Q: What does HSE06 band edges on the r²SCAN+rVV10 line-up give for a hexagonal wurtzite Ga$_{0.67}$Sc$_{0.33}$N(0001) slab between the Al-terminated (001) surfaces of two RuAl electrodes shorted together (film thickness: 8 cation planes, alloy order: zigzag minority-cation chains, electrodes: CsCl-type RuAl strained to the film, interfaces: abrupt, single domain) (remark: this method missed its lab check)?
A: The n-type Schottky barrier with polarisation pointing away from the interface is 1.56 eV, the electron barrier height for polarization directed toward the interface is 1.34 eV, the Φ$_{p}$ (P pointing away from the interface) is 2.76 eV and the p-type Schottky barrier with polarisation pointing towards the interface is 2.98 eV.

Q: What does HSE06 band edges on the r²SCAN+rVV10 line-up give for a short-circuited Ir(001)/PbTiO$_{3}$(001)/Ir(001) capacitor with a tetragonal P4mm film (TiO$_{2}$-terminated bottom, PbO-terminated top, 16 cation monolayers, fcc Ir electrodes strained to match the film, abrupt single-domain supercell, polarization pointing toward the bottom electrode) (remark: this method missed its lab check; carriers spilled into the film in r2SCAN+rVV10, so barriers and fields reflect a pinned band edge, not the interface)?
A: The n-type Schottky barrier with polarisation pointing away from the interface is 1.19 eV, the electron barrier height for polarization directed toward the interface is -0.02 eV, the Φ$_{p}$ (P pointing away from the interface) is 1.69 eV and the p-type Schottky barrier with polarisation pointing towards the interface is 2.90 eV.

Q: What does spin-polarized r²SCAN+rVV10 on geometries relaxed without spin give for a shorted SrRuO$_{3}$(001)/PbTiO$_{3}$(001)/SrRuO$_{3}$(001) MFM stack (tetragonal P4mm ferroelectric, SrO electrode termination) (17 cation planes, TiO$_{2}$ termination, cubic perovskite SrRuO$_{3}$ electrodes adopting the film's in-plane lattice, abrupt single-domain model, Nb occupying all terminal cation sites at the top interface, polarization vector pointing away from the top interface) (remark: the same calculation in HSE06 missed its lab check; sensitive to the k-mesh; carriers spilled into the film in r2SCAN+rVV10, so barriers and fields reflect a pinned band edge, not the interface; electrons in the film probably pin an interface's barrier)?
A: The n-type Schottky barrier with polarisation pointing away from the interface is 0.22 eV, the electron barrier height for polarization directed toward the interface is -0.27 eV, the Φ$_{p}$ (P pointing away from the interface) is 1.78 eV and the p-type Schottky barrier with polarisation pointing towards the interface is 2.27 eV.

Task: estimate the r²SCAN+rVV10 result for tetragonal P4mm BaTiO$_{3}$ (001) grown on a SrO-terminated SrRuO$_{3}$(001) bottom electrode and capped with a Pd(001) top electrode, in short circuit (N = 17 cation planes, TiO$_{2}$ termination, cubic-perovskite SrRuO$_{3}$ and fcc Pd strained into registry with the film, abrupt monodomain model, down-polarized) (remark: the same calculation in HSE06 missed its lab check; sensitive to spin; a band edge is near the Fermi level in r2SCAN+rVV10, so carriers may spill into the film).
Answer: n-type Schottky barrier with polarisation pointing away from the interface 0.50 eV, electron barrier height for polarization directed toward the interface 0.16 eV, Φ$_{p}$ (P pointing away from the interface) 1.71 eV and p-type Schottky barrier with polarisation pointing towards the interface 2.06 eV

Task: estimate the r²SCAN+rVV10 result for a shorted capacitor of polar (Pca21) ZrO2 (001) between Mo(110) electrodes (8 cation planes thick, bcc Mo strained to fit the film, abrupt single-domain model, polarization counted from cubic fluorite, with 1/2 O added and 1/2 H added for each outermost cation at its top interface, polarized toward the top interface) (remark: the same calculation in HSE06 missed its lab check).
Answer: n-type Schottky barrier with polarisation pointing away from the interface 1.42 eV, electron barrier height for polarization directed toward the interface 1.33 eV, Φ$_{p}$ (P pointing away from the interface) 3.00 eV and p-type Schottky barrier with polarisation pointing towards the interface 3.08 eV

Q: What does HSE06 band edges on the r²SCAN+rVV10 line-up give for a hexagonal wurtzite ZnO(0001) slab between the N-terminated (111) surfaces of two VN electrodes shorted together (thickness 8 cation planes, B1-VN strained in plane to the ferroelectric, atomically sharp interfaces, monodomain) (remark: this method missed its lab check; an electrode reconstructed; a band edge is near the Fermi level in r2SCAN+rVV10, so carriers may spill into the film)?
A: The n-type Schottky barrier with polarisation pointing away from the interface is 1.54 eV, the electron barrier height for polarization directed toward the interface is 0.80 eV, the Φ$_{p}$ (P pointing away from the interface) is 1.02 eV and the p-type Schottky barrier with polarisation pointing towards the interface is 1.76 eV.

Task: estimate the PBEsol on r²SCAN+rVV10 geometries result for a shorted capacitor of polar (Pca21) Hf0.5Zr0.5O2 (111) between Ru(0001) electrodes (6 cation planes thick, ordered alloy, hcp Ru strained to fit the film, abrupt single-domain model, polarization counted from cubic fluorite, with Nb in place of the metal of the electrode's first plane at its top interface, polarized away from the top interface) (remark: the same calculation in HSE06 missed its lab check).
Answer: n-type Schottky barrier with polarisation pointing away from the interface 0.79 eV, electron barrier height for polarization directed toward the interface 1.73 eV, Φ$_{p}$ (P pointing away from the interface) 3.24 eV and p-type Schottky barrier with polarisation pointing towards the interface 2.31 eV

Task: estimate the LDA on r²SCAN+rVV10 geometries result for the Ru(0001)/w-AlN(0001)/Ru(0001) junction in short circuit (8 cation planes thick, hcp Ru strained to fit the film, abrupt single-domain model, with 1/3 N added for each outermost cation at its top interface, polarized toward the top interface) (remark: the same calculation in HSE06 missed its lab check).
Answer: n-type Schottky barrier with polarisation pointing away from the interface 2.68 eV, electron barrier height for polarization directed toward the interface 2.60 eV, Φ$_{p}$ (P pointing away from the interface) 1.64 eV and p-type Schottky barrier with polarisation pointing towards the interface 1.72 eV

Q: What does LDA on r²SCAN+rVV10 geometries give for a shorted capacitor of polar (Pca21) Hf0.5Zr0.5O2 (111) between Pt(111) electrodes (6 cation planes thick, ordered alloy, fcc Pt strained to fit the film, abrupt single-domain model, polarization counted from cubic fluorite, with Si in place of all the outermost cations at its top interface, polarized away from the top interface) (remark: the same calculation in HSE06 missed its lab check; an electrode reconstructed; rough, as the potential in the film isn't linear; the film became distorted at an interface)?
A: The n-type Schottky barrier with polarisation pointing away from the interface is 3.09 eV, the electron barrier height for polarization directed toward the interface is 2.10 eV, the Φ$_{p}$ (P pointing away from the interface) is 0.70 eV and the p-type Schottky barrier with polarisation pointing towards the interface is 1.69 eV.

Task: estimate the PBEsol on r²SCAN+rVV10 geometries result for an MFM capacitor at V = 0 (film: Pca21 ZrO$_{2}$ (001), both electrodes: Cr (110)) (8 cation monolayers, bcc chromium epitaxially strained to the film, atomically sharp interfaces, single domain, P measured from cubic fluorite) (remark: the same calculation in HSE06 missed its lab check).
Answer: n-type Schottky barrier with polarisation pointing away from the interface 1.13 eV, electron barrier height for polarization directed toward the interface 0.98 eV, Φ$_{p}$ (P pointing away from the interface) 2.74 eV and p-type Schottky barrier with polarisation pointing towards the interface 2.89 eV